When BaRa2Al3Si3H3 [R3, #146] is calculated with PET-MAD-S 1.6 (machine-learned potential), the compression modulus is 46 GPa.
We ran r²SCAN on Li2CaI4(010) [C2/m, #12] (11.4 Å slab) and found that its electron affinity χ is 2.42 eV.
We ran PBEsol on ScNbP(010) [Pnma, #62] (7.1 Å slab) and found that its N(E) within ~0.2 eV of EF is 0.880 states/eV per atom.
When Ta4CoNiAl6 [P2/m] is calculated with MACE-MPA-0 (machine-learned potential), the mixing energy relative to Ta2NiAl3 and Ta2CoAl3 in the R-3m structure is 0.874 meV per atom.
We ran r²SCAN on Ba4In4As3P [Pm, #6] and found that its volume is 31.8 A^3/atom.
We ran LDA on a neutral Al-on-Ta antisite (site 3 of 3) in Ta3CrAl2C2 [P3m1] (32-atom cell, from the pure elements) (remark: doubtful: it includes the strain energy of another functional's geometry) and found that its formation energy E_f is 1.65 eV.
When WS2O [P6/mmm, #191] is calculated with r²SCAN, the mass density is 4.819 g/cm³, the average nearest-neighbor distance is 2.123 angstrom, the a-axis length is 9.127 angstrom, the c-axis lattice parameter is 3.782 angstrom, the O–neighbour distance averaged over the 2 closest atoms is 1.891 angstrom and the S–neighbour distance averaged over the 2 closest atoms is 2.355 angstrom.
We ran WC on MgCdHgZnS4 [I-4, #82] and found that its electron effective mass m* is 0.15 m_e.
We ran HSE06 on AgAl6(101) [I4/mmm, #139] (8.6 Å slab) and found that its theoretical band-gap energy is 0.00 eV.
We ran r²SCAN on Y3BiO7 [Cmcm, #63] and found that its a-axis length is 7.524 angstrom, its unit cell dimension b is 10.65 angstrom and its c-axis lattice parameter is 7.611 angstrom.
When Br substituting for O in YBiO3 [R3c] (8.33% Br) is calculated with AM05, the net magnetic moment of the simulation cell (spin only) is 0.998 μB and the largest atomic spin magnetic moment is 0.475 μB.
We ran r2SCAN+D3(BJ) on a neutral F-site vacancy (V(F)) in low-cristobalite BeF2 (Be-rich case, periodic cell with 48 atoms) (remark: doubtful: it includes the strain energy of another functional's geometry) and found that its formation energy E_f is 2.25 eV.
We ran r²SCAN on the neutral Pb self-interstitial (Pb(i)) in PbRuTeO6 [P312, #149] (calculated in a cell of 27 atoms) and found that its net magnetic moment of the simulation cell (spin only) is 4 μB and its largest atomic spin magnetic moment is 1.183 μB.
When Cu at the In position (Cu(In)) in chalcopyrite AgInTe2 (1 out of 8) is calculated with PBEsol, the theoretical E_LUMO − E_HOMO is 0.000 eV.
When Y2RhSi3 [P63/mmc, #194] is calculated with PET-MAD-S 1.6 (machine-learned potential), the formation energy per atom is -1.01 eV/atom.
When Ta4FeZn [P4/mcc] is calculated with PET-OMat-S (machine-learned potential) (remark: without LO-TO splitting), the top zone-centre optical mode is 318 cm-1.
When Lu2Zr2O7(110) [C2/m, #12] (5.4 Å slab) is calculated with HSE06, the surface energy is 1.15 J/m².
When the (110) surface of Rh2CoSe6 [C2/m] (3.6 Å film) is calculated with PBEsol, the magnetization M is 0.10 μ_B/atom.
We ran r²SCAN on HgIn4Sb4Se [Cm, #8] and found that its volume is 34.3 A^3/atom.
We ran PBEsol on Zr2N2O [I4/mmm, #139] (remark: doubtful: it relaxed to a cell whose proportions differ from the given one's by over 8%) and found that its theoretical band-gap energy is 1.54 eV.
When O substituting for P (site 3 of 3) in In4P2AsSb [Pmm2] (1 in 8) is calculated with PBEsol (remark: doubtful: the moment doesn't fit the electron count, so bands are partly filled on this k-mesh), the net magnetic moment of the simulation cell (spin only) is 0.550 μB and the largest atomic spin magnetic moment is 0.022 μB.
We ran HSE06 on the (11-20) surface of Rh2CoAl [P3m1] (5.4 Å film) and found that its N(E) within ~0.2 eV of EF is 0.335 states/eV per atom, its near-EF spin polarization is -25.14 % and its largest atomic spin magnetic moment is 2.177 μB.
When Sr4Mg3Ag(110) [P4/mmm, #123] (5.7 Å slab) is calculated with PBEsol (remark: doubtful), the N(E) within ~0.2 eV of EF is 1.006 states/eV per atom.
We ran r2SCAN+SOC on a neutral Ru-site vacancy (V(Ru)) (next to 6 Hf and 6 Ru) in HfWRuC [P-6m2, #187] (calculated in a cell of 32 atoms) and found that its N(E) within ~0.4 eV of EF is 0.527 states/eV per atom.
When Hf at the Zr position (Hf(Zr)) (4-fold site) in ordered Zr0.75Ti0.25O2 [Fmm2, #42] (1 out of 6) is calculated with HSE06, the theoretical width of the largest electronic gap close to EF is 5.054 eV and the theoretical E_LUMO − E_HOMO is 5.054 eV.
When Mn2Fe10Pt2CoNi [Imm2, #44] is calculated with BEEF-vdW, the magnetization M is 2.30 μ_B/atom.
We ran r²SCAN on Ta3Mo [C2/m, #12] and found that its a-axis length is 9.832 angstrom, its unit cell dimension b is 4.573 angstrom, its c-axis lattice parameter is 6.579 angstrom, its mass density is 15.27 g/cm³, its average nearest-neighbor distance is 2.763 angstrom and its conventional unit cell angle β is 110.1 deg.
We ran HISS on KAsF6(11-20) [R-3m, #166] (11.2 Å slab) and found that its valence band maximum below the vacuum level is 12.23 eV.
When AgHg2TlS4 [I-42m, #121] is calculated with PBEsol, the GH is 15.04 GPa, the VRH Young's modulus is 41.59 GPa, the second-order elastic constant C11 is 69.42 GPa, the second-order elastic constant C12 is 54.05 GPa and the second-order elastic constant C13 is 53.55 GPa.
We ran PBEsol on a neutral Ni vacancy (next to 4 Co, 2 Cu and 6 Ni) in CoNi4Cu3 [P2/m] (32-atom cell) and found that its N(E) within ~0.4 eV of EF is 1.245 states/eV per atom, its near-EF spin polarization is -47.48 %, its net magnetic moment of the simulation cell (spin only) is 12.83 μB and its largest atomic spin magnetic moment is 1.775 μB.
We ran vdW-DF-cx on Ga2BN2P [Imm2] and found that its electron effective mass m* is 0.35 m_e.
When As at the S position (As(S)) in CsCeS2 [R-3m, #166] (1 out of 14) is calculated with PBEsol, the net magnetic moment of the simulation cell (spin only) is 5.999 μB and the largest atomic spin magnetic moment is 0.855 μB.